TaGe (space group F-43m) by PW91 -> volume 25.1 Å³/atom
Cr1 Hf1 N1 O1 (space group R3m) by LAK -> net moment 0.25 μB/atom